Computed values

Compound & Symmetry & Functional & Result \\
\hline
CoTcO$_{5}$ & C2/c, monoclinic & r2SCAN+U & energy of formation -1.36 eV per atom \\
Hf2Ir3In2 & R-3m & DFT-r2SCAN & wavelength (dip in reflectance) 420 nm; reflectance (dip in reflectance) 39 % \\
YbAuSb & P6$_{3}$mc, hexagonal & DFT-r2SCAN & states at the Fermi level per eV per atom of its element (Yb 5d) 0.13; states at the Fermi level per eV per atom of its element (Yb 4f) 0.087; states at the Fermi level per eV per atom of its element (Au 5d) 0.035; states at the Fermi level per eV per atom of its element (Sb 5s) 0.013; states at the Fermi level per eV per atom of its element (Sb 5p) 0.087 \\
CaHfRh & P4/nmm, tetragonal & DFT-r2SCAN & reflectance (450 nm) 39 %; reflectance (550 nm) 44 %; reflectance (633 nm) 57 %; reflectance (650 nm) 57 % \\